Computed values

the Ba-Ir-Zn-Ga compound BaIrZnGa2 in #123 was studied in r2SCAN meta-GGA, where its total DOS at the Fermi energy calculated with SOC equals 0.61 per eV per atom.
the strontium rhodium tantalum oxide Sr8Rh3TaO16 in #82 was studied in r2SCAN meta-GGA, where its total DOS at the Fermi energy calculated with SOC equals 0.26 per eV per atom.
Within r2SCAN meta-GGA, B2BiCa2Rh5 in #127 is found to have a total DOS at the Fermi energy calculated with SOC of 0.41 per eV per atom.
the tantalum cobalt aluminum boride Ta2Co5AlB2 in #127 was studied in r2SCAN meta-GGA, where its total DOS at the Fermi energy calculated with SOC equals 0.50 per eV per atom and its cohesive energy Ec including the spin-orbit interaction equals 5.87 eV atom⁻¹.
the lanthanum indium tin telluride La2In3SnTe6 in #12 was studied in r²SCAN+rVV10, where its total DOS at the Fermi energy calculated with SOC equals 0.38 per eV per atom.
the Ba-Au-Zn compound Ba2Au5Zn5 in #47 was studied in r2SCAN meta-GGA, where its total DOS at the Fermi energy calculated with SOC equals 0.40 per eV per atom.
the Na-Am-Bi compound Na3AmBi2 in #164 was studied in r²SCAN+rVV10, where its total DOS at the Fermi energy calculated with SOC equals 0.55 per eV per atom.
the barium platinum germanide Ba2Pt2Ge in #15 was studied in r2SCAN meta-GGA, where its total DOS at the Fermi energy calculated with SOC equals 0.39 per eV per atom.
Mg3Ir2P2 in Cmcm was studied in r2SCAN meta-GGA, where its total DOS at the Fermi energy calculated with SOC equals 0.27 per eV per atom and its cohesive energy Ec including the spin-orbit interaction equals 4.17 eV atom⁻¹.
Within r2SCAN meta-GGA, the La-Ir-Al compound La4IrAl in #216 is found to have a total DOS at the Fermi energy calculated with SOC of 1.00 per eV per atom and a cohesive energy Ec including the spin-orbit interaction of 4.73 eV atom⁻¹.
Within r2SCAN meta-GGA, Li2CdPb in Fm-3m is found to have a total DOS at the Fermi energy calculated with SOC of 0.24 per eV per atom.
Within r2SCAN meta-GGA, the magnesium iridium tin germanide Mg4Ir2SnGe in #187 is found to have a total DOS at the Fermi energy calculated with SOC of 0.35 per eV per atom.
the Pd-Pt-Pb compound Pd2PtPb in #123 was studied in r2SCAN meta-GGA, where its total DOS at the Fermi energy calculated with SOC equals 0.21 per eV per atom.
the Mg-Au-Zn compound Mg2AuZn in #123 was studied in r2SCAN meta-GGA, where its total DOS at the Fermi energy calculated with SOC equals 0.30 per eV per atom.
Within r2SCAN meta-GGA, the lanthanum silver gold silicide LaAgAuSi2 in #119 is found to have a total DOS at the Fermi energy calculated with SOC of 0.25 per eV per atom.
Within r2SCAN meta-GGA, Pd7Sb in Fm-3m is found to have a total DOS at the Fermi energy calculated with SOC of 1.09 per eV per atom.
Within r2SCAN meta-GGA, Ti2CTe in P63/mmc is found to have a total DOS at the Fermi energy calculated with SOC of 0.32 per eV per atom.
Within r2SCAN meta-GGA, the uranium gold silicide UAuSi in #187 is found to have a total DOS at the Fermi energy calculated with SOC of 0.84 per eV per atom.
the Y-Nb-Sn compound YNbSn in #129 was studied in r2SCAN meta-GGA, where its total DOS at the Fermi energy calculated with SOC equals 0.40 per eV per atom.
thallium nickelate in #62 was studied in r²SCAN+U, where its total DOS at the Fermi energy calculated with SOC equals 0.14 per eV per atom.
Zr2CuAuGa2 in P3m1 was studied in r2SCAN meta-GGA, where its total DOS at the Fermi energy calculated with SOC equals 0.27 per eV per atom.
Pd4SbAs in Cmc21 was studied in r2SCAN meta-GGA, where its total DOS at the Fermi energy calculated with SOC equals 0.27 per eV per atom.
Ca3Rh2Au in P4/mmm was studied in r2SCAN meta-GGA, where its total DOS at the Fermi energy calculated with SOC equals 0.40 per eV per atom.
Within r²SCAN+rVV10, the Ca-In-Bi compound CaIn3Bi2 in #15 is found to have a total DOS at the Fermi energy calculated with SOC of 0.35 per eV per atom.
the Mg-In-Bi compound MgIn4Bi3 in #2 was studied in r²SCAN+rVV10, where its total DOS at the Fermi energy calculated with SOC equals 0.37 per eV per atom.
Ti7Bi3 in C2/m was studied in r2SCAN meta-GGA, where its total DOS at the Fermi energy calculated with SOC equals 0.71 per eV per atom.
the lanthanum platinum silicide La2PtSi3 in #191 was studied in r2SCAN meta-GGA, where its total DOS at the Fermi energy calculated with SOC equals 0.49 per eV per atom and its cohesive energy Ec including the spin-orbit interaction equals 5.56 eV atom⁻¹.
ordered W0.25Mo0.75 in #65 was studied in r2SCAN meta-GGA, where its total DOS at the Fermi energy calculated with SOC equals 0.51 per eV per atom.
Within r2SCAN meta-GGA, the Au-In-Sn compound Au4In2Sn in #166 is found to have a total DOS at the Fermi energy calculated with SOC of 0.31 per eV per atom.
the Ca-Au-Ga compound CaAu8Ga4 in #139 was studied in r2SCAN meta-GGA, where its total DOS at the Fermi energy calculated with SOC equals 0.32 per eV per atom.
HfTiNb in C2/m was studied in r2SCAN meta-GGA, where its total DOS at the Fermi energy calculated with SOC equals 1.21 per eV per atom and its cohesive energy Ec including the spin-orbit interaction equals 5.62 eV atom⁻¹.
Within r²SCAN+rVV10, SnTaS4 in C2/m is found to have a total DOS at the Fermi energy calculated with SOC of 0.44 per eV per atom.